Computed values

N vacancy near the interface of Si₃N₄ on polar GaN surfaces, 3.4 Å into the amorphous Si3N4 from interface 1, the Ga face, (0001), of GaN against Si3N4 | HSE06 (remark: one site in one model; this method missed its lab check) | (+1/0) charge transition level above the VBM of GaN: 2.74 eV | (0/-1) charge transition level above the VBM of GaN: 3.13 eV